CaMnS₂ [#141]
functional: GGA-PBE
shear modulus (Hill average): 35.64 GPa
Young's modulus (Hill average): 90.66 GPa
Poisson's ratio (Hill average): 0.272
longitudinal speed of sound in a polycrystal: 5.885 km/s
transverse speed of sound in a polycrystal: 3.294 km/s

ordered Sc₀.₇₅Ga₀.₂₅N [#47], constrained to the Sc₃InN₄ lattice
functional: GGA-PBEsol
shear modulus (Hill average): 109.9 GPa
Young's modulus (Hill average): 267.7 GPa
Poisson's ratio (Hill average): 0.218
longitudinal speed of sound in a polycrystal: 8.051 km/s
transverse speed of sound in a polycrystal: 4.836 km/s

In2AsSb [P-4m2]
functional: GGA-PBE
remark: doubtful
shear modulus (Hill average): 19.58 GPa
Young's modulus (Hill average): 50.98 GPa
elastic constant C11: 70.22 GPa
elastic constant C12: 25.77 GPa
elastic constant C13: 32.98 GPa
elastic constant C33: 62.71 GPa

ZnGeN2 [R3m]
functional: PBE+D3
shear modulus (Hill average): 71.79 GPa
Young's modulus (Hill average): 184.8 GPa
elastic constant C11: 256.5 GPa
elastic constant C12: 104.6 GPa
elastic constant C13: 73.39 GPa
elastic constant C33: 287.8 GPa

PdReS₄ [#74]
functional: PET-OMat-S (machine-learned potential)
shear modulus (Hill average): 21.34 GPa
Young's modulus (Hill average): 54.03 GPa
Poisson's ratio (Hill average): 0.266
longitudinal speed of sound in a polycrystal: 3.384 km/s
transverse speed of sound in a polycrystal: 1.911 km/s
elastic Debye temperature: 233.4 K

SiGe [Pmma]
functional: GFN1-xTB (tight binding)
shear modulus (Hill average): 38.70 GPa
Young's modulus (Hill average): 99.48 GPa

Ni₄AgCuSn₂ [#6]
functional: PET-OMat-S (machine-learned potential)
shear modulus (Hill average): 41.61 GPa
Young's modulus (Hill average): 113.5 GPa

AuGaO2 [P63/mmc], on the lattice of AgGaO2
functional: GGA-PBE
shear modulus (Hill average): 55.36 GPa
Young's modulus (Hill average): 148.1 GPa
elastic constant C11: 229.2 GPa
elastic constant C12: 92.79 GPa
elastic constant C13: 92.84 GPa
elastic constant C33: 391.9 GPa

B20 nickel monosilicide [#198]
functional: MACE-MPA-0 (machine-learned potential)
shear modulus (Hill average): 65.34 GPa
Young's modulus (Hill average): 175.7 GPa
elastic constant C11: 271.4 GPa
elastic constant C12: 146.9 GPa
elastic constant C44: 67.48 GPa
Poisson's ratio (Hill average): 0.345
experiment: NiSi (Pnma): Young's modulus 132 GPa (average in polycrystalline thin film)

PbSi₅C₆ [#156]
functional: GGA-PBEsol
shear modulus (Hill average): 139.4 GPa
Young's modulus (Hill average): 336.6 GPa
elastic constant C11: 389.3 GPa
elastic constant C12: 112.0 GPa
elastic constant C13: 61.65 GPa
elastic constant C33: 476.2 GPa

WTaSb₂ [#187]
functional: MACE-MPA-0 (machine-learned potential)
shear modulus (Hill average): 53.97 GPa
Young's modulus (Hill average): 145.7 GPa
elastic constant C11: 211.7 GPa
elastic constant C12: 103.4 GPa
elastic constant C13: 170.0 GPa
elastic constant C33: 215.4 GPa

Cu₂CoAl [#156]
functional: PET-OMat-S (machine-learned potential)
shear modulus (Hill average): 56.10 GPa
Young's modulus (Hill average): 147.8 GPa
elastic constant C11: 198.4 GPa
elastic constant C12: 109.0 GPa
elastic constant C13: 88.01 GPa
elastic constant C33: 250.0 GPa